Calculations on a single Au atom adsorbed on unsupported monolayer h-BN with an O-substituted B vacancy (3 rim sites occupied by O) with HSE06+rVV10 on r²SCAN+rVV10 geometries (remark: the same calculation in r2SCAN+rVV10 missed its lab check) yield a depth of the deepest binding site below the free-atom energy (positive if bound) of 0.33 eV, a transition-state energy for penetration relative to the free atom of 3.17 eV, a most favourable site energy, adatom on the perfect sheet taken as zero of 0.00 eV and a ΔE_TS for passing through the sheet (ref. adatom on pristine sheet) of 3.49 eV. Calculations on the Ti-B pair (Ti on Cu's site and interstitial B) in Cu (Fm-3m) (108-site supercell, 2.14 Å apart, sharing 4 host neighbours, B beside 5 Cu) with r2SCAN (remark: not checked against measurements; the lone B has another site of nearly the same energy) yield an E_b (positive if bound) of 0.123 eV. Calculations on single Ti atom on free-standing monolayer 1H-MoS2 with one S of the top layer substituted by O with HSE06+rVV10 on r²SCAN+rVV10 geometries (remark: the same calculation in r2SCAN+rVV10 missed its lab check; a lower state that displaces an atom of the sheet isn't counted) yield a depth of the deepest binding site below the free-atom energy (positive if bound) of 3.34 eV and a most favourable site energy, adatom on the perfect sheet taken as zero of -1.12 eV. Calculations on one Bi atom on free-standing monolayer 1H-WS2 with a vacancy of one W and all its six S neighbours with r²SCAN+rVV10 (remark: this method missed its lab check; the empty opening is metastable) yield a depth of the deepest binding site below the free-atom energy (positive if bound) of 6.47 eV, an energy of the Bi atom at its global minimum site, bulk Bi as reference of -3.93 eV and a most favourable site energy, adatom on the perfect sheet taken as zero of -6.20 eV. With RPBE on r²SCAN+rVV10 geometries, we obtain for a single Ni adatom on suspended graphene with one C vacancy, biaxially stretched by 4% (remark: the same calculation in r2SCAN+rVV10 missed its lab check) a depth of the deepest binding site below the free-atom energy (positive if bound) of 6.71 eV, a transition-state energy for penetration relative to the free atom of -5.53 eV, a most favourable site energy, adatom on the perfect sheet taken as zero of -5.51 eV and a ΔE_TS for passing through the sheet (ref. adatom on pristine sheet) of -4.33 eV. Calculations on one Sn atom on free-standing monolayer graphene with a V2 defect singly H-terminated at all 4 rim sites with RPBE on r²SCAN+rVV10 geometries (remark: the same calculation in r2SCAN+rVV10 missed its lab check) yield a depth of the deepest binding site below the free-atom energy (positive if bound) of 0.41 eV, a transition-state energy for penetration relative to the free atom of 2.16 eV, a most favourable site energy, adatom on the perfect sheet taken as zero of -0.44 eV and a ΔE_TS for passing through the sheet (ref. adatom on pristine sheet) of 2.13 eV. With RPBE on r²SCAN+rVV10 geometries, we obtain for Cu single atom + V_Se(top) + V_Se(bottom), same column, in free-standing 1H-WSe2 monolayer (remark: the same calculation in r2SCAN+rVV10 missed its lab check) a depth of the deepest binding site below the free-atom energy (positive if bound) of 1.90 eV, a transition-state energy for penetration relative to the free atom of 0.85 eV, a most favourable site energy, adatom on the perfect sheet taken as zero of -1.45 eV and a ΔE_TS for passing through the sheet (ref. adatom on pristine sheet) of 1.30 eV. Calculations on Pd single atom + V_Se(top) + V_Se(bottom), same column, in free-standing 1H-MoSe2 monolayer with r²SCAN+rVV10 (remark: this method missed its lab check) yield a depth of the deepest binding site below the free-atom energy (positive if bound) of 4.28 eV, a transition-state energy for penetration relative to the free atom of -1.72 eV, an energy of the Pd atom at its global minimum site, bulk Pd as reference of 0.16 eV, a ΔE_TS for passing through the sheet (ref. bulk Pd) of 2.72 eV, a most favourable site energy, adatom on the perfect sheet taken as zero of -1.79 eV and a ΔE_TS for passing through the sheet (ref. adatom on pristine sheet) of 0.77 eV.